Calculations on Ca5Pd3 in I4/mcm with r²SCAN yield a number of electrons in occupied 4d states per Pd atom of 9.7 and an occupied Pd 4d band center relative to the Fermi level of -2.88 eV.

With r2SCAN+rVV10, we obtain for Na2PbGeBr6 in R3 a number of electrons in occupied 6s states per Pb atom of 2.0, a Pb 6s-band center vs. VBM (occupied states) of -7.12 eV, a number of electrons in occupied 6p states per Pb atom of 1.4, a number of electrons in occupied 4s states per Ge atom of 2.0, a Ge 4s-band center vs. VBM (occupied states) of -6.41 eV and a number of electrons in occupied 4p states per Ge atom of 1.6.

Calculations on LiZnP (lithium zinc phosphide) in F-43m with r²SCAN yield a number of electrons in occupied 3d states per Zn atom of 10, a Zn 3d-band center vs. VBM (occupied states) of -7.22 eV, a number of electrons in occupied 3p states per P atom of 4.8 and a P 3p-band center vs. VBM (occupied states) of -2.85 eV.

Calculations on YbFeB4 in Pbam with r²SCAN yield a number of electrons in occupied 2p states per B atom of 2.5 and an occupied B 2p band center relative to the Fermi level of -4.56 eV.

With r²SCAN, we obtain for Zn4ZrTiO8 in C2/m a number of electrons in occupied 2p states per O atom of 5.1 and an O 2p-band center vs. VBM (occupied states) of -3.06 eV.

With r2SCAN+rVV10, we obtain for Rb2YInI6 in R3 a number of electrons in occupied 5p states per I atom of 5.4 and an I 5p-band center vs. VBM (occupied states) of -1.91 eV.

Calculations on Tl2MgGeCl6 in R-3 with r2SCAN+rVV10 yield a number of electrons in occupied 3p states per Cl atom of 5.5 and a Cl 3p-band center vs. VBM (occupied states) of -2.28 eV.

With r2SCAN+U, we obtain for CaMg2VF8 in Cmmm a number of electrons in occupied 3d states per V atom of 3.4, a V 3d-band center vs. VBM (occupied states) of -0.76 eV, a number of electrons in occupied 2p states per F atom of 5.8 and a F 2p-band center vs. VBM (occupied states) of -6.23 eV.